[HISS] bixbyite indium oxide, substitutional Mo on the In site complexed with a vacant In site, on the In site with 6 O neighbours at a mean 2.19 Å and the In site with 6 O neighbours at a mean 2.19 Å, net spin 1 μB at charge +3 and 0 μB at charge +2 (remark: one charge is never the lowest (negative U); a lower electronic state was found; such barriers missed their lab check, and real ones can be far lower): classical capture barrier from the configuration-coordinate curves (electron capture at charge +3) = 0.00 eV, Marcus capture barrier (electron capture at charge +3) = 0.00 eV
[r2SCAN meta-GGA] hexagonal La2O3 (P-3m1), Si on La's site next to Sr on La's site, charge -2: Bader charge of O (one atom 1.2 Å from the defect's centre) = -1.56 e, Bader charge of O (one atom 2.5 Å from the defect's centre) = -1.42 e, Bader charge of La (one atom 2.9 Å from the defect's centre) = 2.06 e, Bader charge of O (one atom 3.0 Å from the defect's centre, the lower in value of 2 sorts there) = -1.56 e, Bader charge of O (one atom 3.0 Å from the defect's centre, the higher in value of 2 sorts there) = -1.46 e, Bader charge of La (one atom 3.1 Å from the defect's centre) = 2.08 e
[r²SCAN-D4//ωB97X-D3(BJ)] gas-phase ligand-exchange reaction Pt(CH2CHCH2)2 + SiCl(CH3)3 → Pt(CH2CHCH2)Cl + Si(CH2CHCH2)(CH3)3 (remark: not checked against measurements): reaction enthalpy at 298 K = 87.5 kJ/mol
[r2SCAN meta-GGA] aluminum nitride (AlN) (P63mc, No. 186), Na_i at the ⟨c⟩ screw threading dislocation core, Burgers vector [0001], line along [0001], lowest core structure found, one defect per 10.0 Å of line (remark: not checked against measurements): transition level above the bulk valence band (+1/-1, at the core) = 2.16 eV, transition level above the bulk valence band (+1/-1, in the bulk) = 4.78 eV
[ωB97X-D3(BJ)] gas-phase reaction MoO2(acac)2 + cyclo[NHSiH2NHSiH2] → MoO(cyclo[NSiH2NHSiH2])(acac)2(OH), second reactant: a molecular model of a silazane ring of two Si; surface modeled: silicon nitride; acac: acetylacetonate (remark: a structure keeps a stray imaginary mode): H-N distance (reacting bond in the second reactant) = 1.00 Å, H-N Mayer bond order (reacting bond in the second reactant) = 0.96
[r²SCAN+rVV10] dangling bond of Ge3≡Ge• type near the Ge(001)/HfO2 interface, 0.7 Å into the Ge from interface 2, the lower (001) face of Ge against HfO2, total charge 0, reaction: among the atoms of Ge• + HCl, a step that breaks Ge-Ge, Hf-O and O-H and forms Ge-H and Hf-Cl (remark: one path at one site in one model; the start was held apart, and is no minimum; the end is hardly a minimum; the products have a lower arrangement; not checked against measurements): reaction energy (final less initial state) = 1.91 eV
[RPBE on r²SCAN geometries] ZrSi2 (Cmcm), Ir migration by the vacancy mechanism, on Si's site, paired with a vacancy of Si, axes c < a < b (remark: not checked against measurements; activation energies built on it missed their lab check): migration barrier (along [001]) = 1.42 eV, upper bound on the migration barrier (within the (010) plane) = 1.46 eV, upper bound on the migration barrier (in all three dimensions) = 1.74 eV, top of the highest hop in which the guest moves (above the lowest guest-vacancy pair) = 1.42 eV
[LC-ωPBE-D3(BJ)/SMD//B3LYP-D4] reaction of H2O2 with Hf(OH)3(NHHfF3) in water to give HfF3(OOH) and Hf(OH)3(NH2), undissociated molecules at 1 mol/L in pure water, no explicit solvent (remark: checked against only a few measurements): Gibbs energy of reaction at 25 °C = -54.0 kJ/mol